DFT results

aqueous [In(NO3)2(H2O)4]⁺, octahedral, singlet, ligand bound by 2 O; ligand, in any protonation state: nitrate
functional: B3LYP-D4/C-PCM with no outer waters
harmonic frequency of the highest-energy normal mode: 3782 cm⁻¹

aqueous [NbO(OH)2(H2O)3]⁺, distorted octahedral, singlet
functional: B3LYP-D4/C-PCM with no outer waters
harmonic frequency of the highest-energy normal mode: 3826 cm⁻¹

CH4S in water, singlet; ligand, in any protonation state: methanethiolate
functional: B3LYP-D4/C-PCM with no outer waters
harmonic frequency of the highest-energy normal mode: 3159 cm⁻¹

aqueous [Ni(C2H8N2)(OH)(H2O)3]⁺, octahedral, triplet, ligand bound by 2 amine N; ligand, in any protonation state: ethylenediamine
functional: B3LYP-D4/C-PCM with no outer waters
harmonic frequency of the highest-energy normal mode: 3828 cm⁻¹